α-cristobalite SiO2(101) with 4.9 single silanols per nm², band of the Ge-O stretch of O bonded to Ge and Hf (mixed with the Hf-O stretch of O bonded to Ge and Hf; one mode per cell) at the reacting site after the step Ge-O-H* + HfCl4 → Ge-O-HfCl3* + HCl (earlier: GeCl4 binds at O-H and loses Cl as HCl, then H2O replaces the grafted group's Cl with OH, releasing HCl (three times)), 1.6 nm² cell
functional: r²SCAN+rVV10
remark: such values missed their lab check in r2SCAN+rVV10; the product may have lower forms
harmonic wavenumber: 854 1/cm
harmonic vibrational frequency upon H-to-D isotopic substitution: 851 1/cm